When CsKSF6 (P312) (on the lattice of CsKSeF6) is calculated with HSE06, the theoretical minimum direct band gap is 5.300 eV and the 50th-percentile optical transition energy is 10.72 eV.

When C29H23OP (Cc) is calculated with MS-B86bl, the theoretical minimum direct band gap is 3.695 eV.

We ran M08-SO on Ga2S3 (R-3m) (at 6 GPa) and found that its theoretical minimum direct band gap is 3.632 eV. Experiment gives Ga2S3 (α, monoclinic, Cc) at ambient pressure an optical gap of 3.44 eV.

We ran HSE06 on SrCaTi4O10 (P1) (-3% biaxial strain in the (100) plane, other dimensions held) and found that its theoretical minimum direct band gap is 4.635 eV, its energy relative to the unstrained structure is 20.13 meV per atom and its half-trace of the in-plane stress tensor (compression negative) is -8.243 GPa.

We ran LDA on InAlAs2 (P3m1) and found that its theoretical minimum direct band gap is 0.187 eV.

We ran r2SCAN+D3(BJ) on As2SSe2 (R-3m) (at 8 GPa) (remark: doubtful: the gap is so narrow that the bands may be crossed or inverted) and found that its theoretical minimum direct band gap is 0.084 eV.

We ran TASK on Ca2SnGeO6 (I4/m) and found that its theoretical minimum direct band gap is 3.670 eV.

When rock-salt GaN (Fm-3m) (-0.75% biaxial strain in the (110) plane) is calculated with HSE06, the theoretical minimum direct band gap is 4.299 eV, the energy relative to the unstrained structure is 1.914 meV per atom and the half-trace of the in-plane stress tensor (compression negative) is -4.486 GPa. Measurements on unstrained GaN (wurtzite, P63mc) find a band gap of 3.45 eV (298 K).

When Ti2SSeTe2 (R3m) is calculated with HISS, the theoretical minimum direct band gap is 1.567 eV.

We ran LDA on Sn3Br4I2 (P-3m1) (+2% biaxial strain in the (0001) plane, other dimensions held) and found that its theoretical minimum direct band gap is 1.849 eV.

When rhombohedral Bi2Se3 (-1% uniaxial strain along [11-20]) is calculated with HSE06+D3, the theoretical minimum direct band gap is 0.934 eV, the energy relative to the unstrained structure is 0.630 meV per atom and the σ (uniaxial, tension positive) is -0.681 GPa. Experimentally, unstrained Bi2Se3 (tetradymite, R-3m) has a band gap of 0.27 eV (298 K).

When SnZn5S3TeSe2 (Cm) is calculated with HSE06, the theoretical minimum direct band gap is 1.841 eV.

We ran r2SCAN0 on AgCu2AsSO3 (Cm) and found that its theoretical minimum direct band gap is 2.323 eV.

We ran r2SCAN50 on InSb3S2Te4 (Pm) (+2% biaxial strain in the (001) plane, other dimensions held) and found that its theoretical minimum direct band gap is 2.593 eV.

We ran PBEsol+D3 on C26H12Te8 (P-1) and found that its theoretical minimum direct band gap is 1.279 eV.

When Mo2VReS8 (Imm2) (-1.2% biaxial strain in the (010) plane) is calculated with r2SCAN+D3(BJ), the theoretical minimum direct band gap is 1.404 eV.

When orthorhombic CsPbBr3 (-2.4% uniaxial strain along [010]) is calculated with r2SCAN, the theoretical minimum direct band gap is 3.455 eV.

When CuNCO (P21/m) (+0.75% biaxial strain in the (001) plane) is calculated with rev-vdW-DF2 (remark: doubtful: it relaxed to a cell whose proportions differ from the given one's by over 8%), the theoretical minimum direct band gap is 2.994 eV.

When MgC2 (P4_2/mnm) (+1.5% biaxial strain in the (110) plane) is calculated with r2SCAN, the theoretical minimum direct band gap is 3.318 eV.

We ran HSE06+D3(BJ) on CN6O (Pnma) and found that its theoretical minimum direct band gap is 4.896 eV and its 50th-percentile optical transition energy is 7.794 eV.

We ran HSEsol+SOC on NaBa4Ta3O12 (Im-3m) and found that its theoretical minimum direct band gap is 4.494 eV and its directionally averaged hole effective mass (harmonic mean) is 0.902 m₀.

We ran DD-RSH-CAM on RbMg4Bi3 (P4/mmm) and found that its theoretical minimum direct band gap is 1.150 eV.

When Ca2PtO4 (Cmmm) (at 3 GPa) is calculated with r2SCAN, the theoretical minimum direct band gap is 1.964 eV.

When Pb4Po3Te (Pm-3m) is calculated with HSE06, the theoretical minimum direct band gap is 0.666 eV, the shear modulus (VRH average) is 24.97 GPa, the Hill Young's modulus EH is 62.06 GPa, the elastic stiffness constant C11 is 110.6 GPa, the elastic stiffness constant C12 is 4.97 GPa and the elastic stiffness constant C44 is 14.32 GPa.